Task: estimate the hybrid DFT (HSE06) result for the (As_Si + Cl_C) complex in 4H-carborundum (4H polytype, charge +1, spin 1/2, on the hexagonal site of C and the hexagonal site of Si, about Cs symmetry, nucleus: Si with 4 C at 1.89 to 1.90 Å, 2.65 Å from the atom with the most spin).
Answer: net spin on the atom (in its Voronoi cell) 0.054 electrons, net p spin on the atom (in its PAW sphere) 0.001 electrons and net d spin on the atom (in its PAW sphere) 0.014 electrons

Task: estimate the DD-PBE0 on HSE06 geometries result for the (S_O + V_O) complex in monoclinic hafnium(IV) oxide in P2_1/c, monoclinic (charge +1, spin 1/2, on the O site with 3 Hf at a mean 2.08 Å and the O site with 3 Hf at a mean 2.08 Å, about C1 symmetry, nucleus: Hf with 5 O at 2.07 to 2.16 Å and 1 S at 2.37 Å, 3.56 Å from the atom with the most spin).
Answer: net spin on the atom (in its Voronoi cell) 0.123 electrons

Q: What does PBEsol on HSE06 geometries give for Au on Si's site next to interstitial Fe in diamond cubic Si in Fd-3m (charge 0, spin 3/2, about Cs symmetry, nucleus: Si with 3 Si at 2.34 to 2.39 Å, 1 Au at 2.47 Å and 1 Fe at 2.57 Å, 2.57 Å from the atom with the most spin, mean of 2 alike) (remark: another electronic state than HSE06's; not a gapped ground state in this method)?
A: The net spin on the atom (in its Voronoi cell) is 0.030 electrons.